First-principles data

Calculations on dissociation of adsorbed SiBrI3 into SiI3* and Br* on Si-terminated t-WSi2(112) (tetragonal) with r2SCAN+rVV10//rev-vdW-DF2 (remark: the same calculation in rev-vdW-DF2 missed its lab check; the barrier may be far too high, as the path may not begin at the reactant's lowest pose; the saddle is mainly another motion than the bond's breaking; further bonds break past the saddle) yield a transition-state energy referenced to the vapor-phase reactant of -1.07 eV. With RPBE//rev-vdW-DF2, we obtain for the acac-release step SiH3OC(CH3)(CHC(CH3)(O))* ⟶ acac* + SiH3* at the Mo(321) surface (acac: acetylacetonate) (remark: it probably has a faster way to split) a transition-state energy referenced to the vapor-phase reactant of -2.08 eV. With RPBE//rev-vdW-DF2, we obtain for SiH3Cl* → SiH3* + Cl* on the Si-terminated (10-11) surface of hexagonal MoSi2 (remark: the saddle is mainly another motion than the bond's breaking; further bonds break past the saddle) a transition-state energy referenced to the vapor-phase reactant of 0.50 eV. Calculations on the reaction Ru(EtCp)(dmpd)* → Ru(EtCp)* + dmpd* on Ru(0001) precovered with 1.3 dmpd per nm² (1.59 nm² cell, dmpd: 2,4-dimethylpentadienyl) with RPBE//rev-vdW-DF2 (remark: any barrier to entering the layer is left out; only an estimate, as no saddle converged) yield a transition-state energy referenced to the vapor-phase reactant of 3.06 eV. With optB88-vdW//rev-vdW-DF2, we obtain for the reaction Co(iPr-amd)2* → Co(CH3CH(CH2)NC(CH3)NCH(CH3)CH3)(iPr-amd)* + H* on Al/Co-terminated CoAl(110) (iPr-amd: N,N'-diisopropylacetamidinate) (remark: the same calculation in rev-vdW-DF2 missed its lab check) a transition-state energy referenced to the vapor-phase reactant of -2.18 eV. With RPBE//rev-vdW-DF2, we obtain for the cleavage of adsorbed SiH3OCH(CH3)2 into adsorbed SiH2OCH(CH3)2 and one H adatom on the Si-terminated (021) face of TiSi2 in the C49 structure (lattice constants ordered a < c < b) (remark: the barrier may be too low, as DFT didn't follow the whole path) a transition-state energy referenced to the vapor-phase reactant of 0.49 eV. With r2SCAN+rVV10//rev-vdW-DF2, we obtain for the reaction CH3NH2* → CH3NH* + H* on Sc/Si-terminated ScSi(010) (axes c < a < b) (remark: the same calculation in rev-vdW-DF2 missed its lab check) a transition-state energy referenced to the vapor-phase reactant of -0.18 eV. Calculations on the reaction SiCl3N(C(CH3)(NCH(CH3)2))(CH(CH3)2)* → SiCl2N(C(CH3)(NCH(CH3)2))(CH(CH3)2)* + Cl* on Si-terminated NiSi2(111) with optB88-vdW//rev-vdW-DF2 (remark: the same calculation in rev-vdW-DF2 missed its lab check; the saddle is mainly another motion than the bond's breaking) yield a transition-state energy referenced to the vapor-phase reactant of 0.13 eV. Calculations on the surface reaction CH3CH(CH3)NCHCHNH_ads → CH3CH(CH3)NCHCHN_ads + H_ads on NiSi(111), Ni/Si termination with rev-vdW-DF2 (remark: this method missed its lab check) yield a transition-state energy referenced to the vapor-phase reactant of -2.34 eV. Calculations on the reaction Rh(C2H4)2(Cp)* → Rh(cyclo[CCHCHCHCH])(C2H4)2* + H* on Rh(111) precovered with 12.7 H per nm² (1.57 nm² cell) with rev-vdW-DF2 (remark: this method missed its lab check on clean surfaces' barriers; any barrier to entering the layer is left out) yield a transition-state energy referenced to the vapor-phase reactant of -0.65 eV. With RPBE//rev-vdW-DF2, we obtain for the reaction Al(CH3CH(CH2)CH3)2Cl* → Al(CH3CH(CH2)CH3)2* + Cl* on Al/Rh-terminated RhAl(110) a transition-state energy referenced to the vapor-phase reactant of -0.06 eV. With optB88-vdW//rev-vdW-DF2, we obtain for the surface reaction SiClI3_ads → SiI3_ads + Cl_ads on CoSi(100), Co/Si termination (remark: the same calculation in rev-vdW-DF2 missed its lab check) a transition-state energy referenced to the vapor-phase reactant of -1.85 eV. With RPBE//rev-vdW-DF2, we obtain for the reaction HCOOH* → COOH* + H* on Ir(111) precovered with 11.6 F per nm² (1.03 nm² cell) (remark: any barrier to entering the layer is left out) a transition-state energy referenced to the vapor-phase reactant of 0.16 eV. Calculations on the reaction WOBr4* → WBr4* + O* on W(110) with RPBE//rev-vdW-DF2 (remark: only an estimate, as no saddle converged; a reactant or product has no intact minimum) yield a transition-state energy referenced to the vapor-phase reactant of -2.87 eV. With optB88-vdW//rev-vdW-DF2, we obtain for the reaction Ti(CH3)2Cp2* → Ti(cyclo[CCHCHCHCH])(CH3)2(Cp)* + H* on Al-terminated Al3Ti(110) precovered with 2.7 CH3CH(CH2)CH3 per nm² (surface cell area 1.87 nm²) (remark: the same calculation in rev-vdW-DF2 missed its lab check on clean surfaces' barriers; the barrier may be too high, as the path starts above the reactants' lowest state) a transition-state energy referenced to the vapor-phase reactant of 0.52 eV. Calculations on the reaction Ni(CO)4* → Ni(CO)3* + CO* on Al/Ni-terminated NiAl(110) precovered with 3.2 CH3 per nm² (surface cell area 0.94 nm²) with RPBE//rev-vdW-DF2 yield a transition-state energy referenced to the vapor-phase reactant of -0.18 eV. Calculations on SiCl3CH3* → CH3* + SiCl3* on Si-terminated NbSi2(10-12) with RPBE//rev-vdW-DF2 (remark: a lower path, on which other bonds change too, may exist; only an estimate, as no saddle converged) yield a transition-state energy referenced to the vapor-phase reactant of 2.20 eV.